Simulation summary

When the monocation [Ru(NO$_3$)(OH)(H$_2$O)$_4$]⁺ in water solution (octahedral, doublet, ligand bound by 1 O; ligand, in any protonation state: nitrate) is calculated with ωB97M-V/SMD//B3LYP-D4 with no outer waters (remark: a structure keeps a stray imaginary mode), the Wiberg bond order from Ru to the ligand's O is 0.31, the Wiberg bond order from Ru to hydroxide is 0.78, the lowest Wiberg bond order from Ru to water is 0.31 and the highest Wiberg bond order from Ru to water is 0.36. We ran GGA-PBEsol on Hf$_{0.5}$Zr$_{0.5}$O$_2$:La,Si (antipolar Pbca, La = 6.25% of cations, Si = 3.12% of cations, compensating V_O = 1.56% of O sites) (cell and ions relaxed to zero stress, single Zr$_{15}$Hf$_{14}$La$_2$SiO$_{63}$ SQS cell) (remark: not checked against measurements) and found that its shortest edge of the pseudocubic cell is 5.034 Å, its middle edge of the pseudocubic cell is 5.103 Å and its longest edge of the pseudocubic cell is 5.237 Å. We ran r2SCAN+rVV10 on a rearranged form of bare monoclinic HfO2(001), after replacing 11.4 O per nm² by 2 F each (1.05 nm² cell) (remark: a rebuilt layer, which a real surface needn't reach) and found that its shift of the vacuum level from the unmodified surface (against the potential deep in the slab) is -0.47 eV. When the aqueous cleavage of the Si-Si bond of SiH-Si at a corner of a ten-atom cage cut from silicon and capped with H, as on a (111) face (a cluster model of silicon) by F⁻ (3 extra explicit H2O, [etchant] = 1 M, associative pathway) is calculated with ωB97M-V/SMD//B3LYP-D4 (remark: this method missed its lab check), the Gibbs energy of the reactant complex relative to the separated reactants (25 °C) is 32.1 kJ/mol, the Gibbs energy of the first transition state relative to the separated reactants (Si-F forms, 25 °C) is 72.0 kJ/mol, the Gibbs energy of the first intermediate relative to the separated reactants (adduct, 25 °C) is 54.6 kJ/mol, the Gibbs energy of the second intermediate relative to the separated reactants (with the bond broken and a new group on the center, 25 °C) is 86.5 kJ/mol, the Gibbs energy of the third intermediate relative to the separated reactants (with the bond broken and a new group on the center, 25 °C) is 98.0 kJ/mol and the Gibbs energy of the fourth transition state relative to the separated reactants (H transfer, 25 °C) is 103.5 kJ/mol. When the coherent interface of Rh(111) with Ru(0001) (coincidence lattice with 1:1 surface cells, θ = 0°, ε(Ru) = -0.6%, -0.6%) is calculated with r2SCAN+rVV10 (remark: the same calculation in r2SCAN missed its lab check; an idealized interface), the work of adhesion is 5.93 J/m². We ran rev-vdW-DF2//r2SCAN+rVV10 on the reaction O-H* + Hf(NMe2)4 → O-Hf(NMe2)3* + HNMe2 (Hf(NMe2)4 = tetrakis(dimethylamido)hafnium) at a full inhibitor layer of butanoic acid (bound by nPrCOOH + OH* → C4H7O2* + H2O; 3.4 per nm²), less one molecule per cell, on amorphous SiO$_2$ with 4.1 OH/nm² (1.45 nm² supercell) (remark: not checked against measurements; from a constrained structure, not a true saddle; one patch of a glass that a learned potential made; the slab has a lower form; the true top may be higher) and found that its transition-state energy (relative to the separated reactants) is -0.61 eV and its activation barrier (from the adsorbed state) is 0.21 eV. We ran LDA on GaN (wurtzite), B content 4.17% of cation sites (biaxially strained (-1%) (0001) film, single Ga$_{46}$B$_2$N$_{48}$ SQS, coherent polarization reversal through the layered hexagonal phase) (remark: not checked against measurements) and found that its switching barrier is 593.2 meV per formula unit and its energy of the reversed state relative to the start, with the dopants left in place is 0.0 meV per formula unit. We ran rev-vdW-DF2 on MoOBr$_3$_ads on molybdenum (321) (remark: this method missed its lab check; some starts fell apart, so it may be short-lived) and found that its adsorption energy (negative if bound) is -6.83 eV and its formation energy (against Mo(s), HBr(g), H2O(g) and H2(g)) is -7.51 eV. When CHOH_ads on cobalt (0001) is calculated with rev-vdW-DF2 (remark: this method missed its lab check; some starts fell apart, so it may be short-lived), the formation energy (against CH4(g), H2O(g) and H2(g)) is 1.47 eV. When an O atom (bonded to 1 In and 2 Zn; 3.47 Å from the defect) at an O vacancy holding two H (charge 0; as two H on metals; the missing O was bonded to 2 In, 1 Ga and 1 Zn; nearest metals In at 2.0 Å, Ga at 2.3 Å, In at 2.5 Å, Zn at 2.5 Å and Zn at 3.4 Å) in low-density amorphous structure of InGaZnO$_4$ at 4.75 grams per cubic centimetre is calculated with r²SCAN (remark: not checked against measurements; a learned potential made the glass; with the core hole its sign may differ), the initial-state O 1s binding-energy shift (relative to its element's mean in the defect-free film) is -0.09 eV and the initial-state O 1s binding-energy shift (relative to the same atom without the defect) is -0.12 eV. We ran ωB97X-D3(BJ) on gaseous Ta(NEt)Br3⁺ (doublet, cation of: tribromo(ethylimido)tantalum) and found that its Ta-N distance is 1.855 Å, its shortest Ta-Br distance (center to ligand) is 2.361 Å, its longest Ta-Br distance (center to ligand) is 2.374 Å, its smallest Br-Ta-Br angle is 109 degrees, its largest Br-Ta-Br angle is 114 degrees and its smallest Br-Ta-N angle is 106 degrees. When gaseous GaMe2(OH) (name: hydroxodimethylgallium) is calculated with ωB97M-V//ωB97X-D3(BJ) (remark: not checked against measurements), the vertical ionization energy is 10.00 eV and the adiabatic ionization energy is 9.14 eV. We ran PBEsol ΔSCF on HSE06 geometries on an O atom (bonded to 1 H at 1.00 Å and 2 Al at 1.77 to 1.80 Å; bonded to the added H; 1.2 Å into the amorphous Al2O3 from the interface) at interstitial H (charge +1; 0.4 Å into the amorphous Al2O3 from the interface) in a stack of Al$_2$O$_3$ on SiO$_2$ (both amorphous) (remark: atoms' shifts narrowly missed their lab check; one small model of the interface) and found that its core-level O 1s binding-energy shift (relative to the same atom without the defect) is 3.53 eV, its initial-state part of the O 1s shift (relative to the same atom without the defect) is 3.05 eV and its final-state (screening) part of the O 1s shift (relative to the same atom without the defect) is 0.48 eV. When an extra Al atom in amorphous Cu50Zr50 (relaxed from the largest voids, mean over sites) is calculated with RPBE on r2SCAN geometries (remark: not checked against measurements; a learned potential made the glass; other atoms move most in some hops), the solution energy at the easiest hop's saddle (against bulk Al) is 0.40 eV. We ran PBEsol + Boltzmann transport with a constant relaxation time on ZrCuSiAs (P4/nmm) (r2SCAN structure) (remark: the same calculation in r2SCAN missed its lab check on Hall coefficients for a constant mean free path; a component's sign depends on the scattering that is assumed; so anisotropic that a polycrystal's value can lie far from the mean) and found that its ordinary weak-field Hall coefficient at 295 K (negative if electron-like) (field along a) is -5.90 ×10⁻¹⁰ m³/C, its ordinary weak-field Hall coefficient at 295 K (negative if electron-like) (field along c) is 3.77 ×10⁻¹⁰ m³/C and its ordinary weak-field Hall coefficient at 295 K (negative if electron-like) (averaged over directions) is -2.67 ×10⁻¹⁰ m³/C. We ran r2SCAN-D4//ωB97X-D3(BJ) on an intermediate of the gas-phase ligand exchange MoCp(CO)2(NO) + AlCl3 → MoCl(CO)2(NO) + AlCpCl2 (singlet, with both the old and the new bonds) (remark: not checked against measurements) and found that its enthalpy at 298 K relative to the separated reactants is -27.1 kJ/mol.